PBEsol ΔSCF on r²SCAN+rVV10 geometries predicts that a C atom (in C4H12N, which has no bond to the surface; bonded to 3 H and C; one of 2 alike) of reacted HNEt2 (turned into C4H12N (with H from the slab, with no bond to the surface)) on α-cristobalite SiO2(101) surface with 4.9 single silanol groups per nm² (coverage 0.61 per nm²) (remark: not checked against measurements; other products may be lower) has a core-level C 1s binding-energy shift (relative to C bonded to 3 H and C in gaseous HNEt2) of 0.30 eV.